DFT results

triclinic C₂₈H₃₀O₂S₂ [P1̄, #2]
functional: r2SCAN+D3(BJ)
directionally averaged hole effective mass (harmonic mean): 2.191 m_0